Relaxed structures from a DFT study of a free-standing 1.13 nm thick (112) film of NbAs (I41md); 10 atomic layers, unlike faces with the top one Nb-terminated, with 3.2 Cl atoms/nm² adsorbed in an ordered layer on the top face

They can include metastable forms, forms that only their symmetry keeps from distorting, and reference structures, such as a clean host or a free molecule. Many lattices were held, and may come from another functional.

A film (10 As, 1 Cl and 10 Nb atoms), relaxed in PBEsol:
21
Lattice="4.9062 0 0 0 6.3826 0 0 0 24.4" pbc="T T F"
As 3.837 0.321 7.473
As 2.495 3.513 7.472
Nb 0.061 2.603 8.026
Nb 1.362 5.793 8.023
As 1.322 1.253 9.795
As 0.12 4.443 9.803
Nb 3.78 0.35 10.131
Nb 2.569 3.537 10.129
As 3.796 2.189 12.046
As 2.559 5.378 12.036
Nb 1.337 1.288 12.394
Nb 0.112 4.481 12.405
As 1.366 3.122 14.235
As 0.102 6.326 14.24
Nb 3.804 2.247 14.7
Nb 2.569 5.42 14.669
As 2.58 0.845 16.581
As 3.741 4.095 16.696
Nb 1.273 3.092 16.754
Nb 0.125 6.377 16.767
Cl 0.25 1.726 18.601

A film (10 As, 1 Cl and 10 Nb atoms), relaxed in PBEsol:
21
Lattice="4.9062 0 0 0 6.3826 0 0 0 24.4" pbc="T T F"
As 3.713 0.332 7.453
As 2.38 3.528 7.459
Nb 4.849 2.615 8.005
Nb 1.236 5.804 8.001
As 1.197 1.261 9.772
As 4.9 4.453 9.78
Nb 3.652 0.356 10.11
Nb 2.44 3.549 10.118
As 3.674 2.198 12.019
As 2.435 5.395 12.035
Nb 1.208 1.291 12.367
Nb 4.885 4.505 12.375
As 1.268 3.139 14.164
As 4.89 6.328 14.231
Nb 3.706 2.264 14.664
Nb 2.433 5.453 14.714
As 2.431 0.971 16.594
Nb 1.216 3.253 16.62
As 3.694 4.081 16.659
Nb 4.88 0.048 16.834
Cl 0.153 0.13 19.144

A film (10 As, 1 Cl and 10 Nb atoms), relaxed in r2SCAN:
21
Lattice="4.9062 0 0 0 6.3826 0 0 0 24.4" pbc="T T F"
As 3.796 0.387 7.342
As 2.411 3.576 7.343
Nb 4.903 2.666 7.919
Nb 1.305 5.857 7.916
As 1.248 1.314 9.712
As 0.054 4.508 9.709
Nb 3.706 0.404 10.031
Nb 2.503 3.598 10.033
As 3.716 2.246 11.969
As 2.495 5.437 11.979
Nb 1.256 1.341 12.338
Nb 0.049 4.532 12.332
As 1.272 3.182 14.203
As 0.024 6.362 14.203
Nb 3.708 2.268 14.626
Nb 2.493 5.481 14.657
As 3.7 4.071 16.55
As 2.553 0.943 16.692
Nb 1.251 3.224 16.748
Nb 0.115 6.318 16.738
Cl 1.098 4.937 18.646

A film (10 As, 1 Cl and 10 Nb atoms, net moment 2.9 μB), relaxed in r2SCAN:
21
Lattice="4.9062 0 0 0 6.3826 0 0 0 24.4" pbc="T T F"
As 3.828 0.35 7.316
As 2.383 3.541 7.318
Nb 4.866 2.658 7.921
Nb 1.346 5.851 7.921
As 1.252 1.333 9.727
As 0.052 4.525 9.725
Nb 3.71 0.423 10.027
Nb 2.499 3.617 10.028
As 3.712 2.256 11.972
As 2.501 5.447 11.982
Nb 1.255 1.348 12.339
Nb 0.052 4.539 12.334
As 1.268 3.185 14.212
As 0.033 6.368 14.206
Nb 3.701 2.273 14.623
Nb 2.499 5.483 14.652
As 3.696 4.066 16.559
As 2.553 0.935 16.679
Nb 0.106 6.329 16.743
Nb 1.245 3.197 16.76
Cl 1.103 4.928 18.64
